First-principles data

| Formula | Space group | System | Method | Result |
|---|---|---|---|---|
| Ti4MoRu3 | P4/mmm | - | r2SCAN | mean Bader charge (Ti) 1.35 e; mean Bader charge (Mo) -1.03 e; mean Bader charge (Ru) -1.46 e |
| C23H34O3 | P1 | - | r2SCAN+rVV10 | shear modulus 4.3 GPa; Young's modulus 11.6 GPa; Poisson ratio 0.36; density 1.27 g/cm³; hydrostatic bulk modulus 12.4 GPa; universal anisotropy index 3.5 |
| Sr5Sn2P6 | Pbam | 119Sn Mössbauer spectrum | r2SCAN+rVV10 | isomer shift against CaSnO3 or SnO2 (Sn) 1.54 mm/s; quadrupole splitting (Sn) 0.51 mm/s; field gradient Vzz (Sn) -5.83 ×10²¹ V/m²; field gradient's asymmetry (Sn) 0.57 |
| Ge$_{3}$Ir$_{2}$Te$_{3}$ | R-3 | 193Ir Mössbauer spectrum | r2SCAN | mean isomer shift against Ir metal -0.23 mm/s |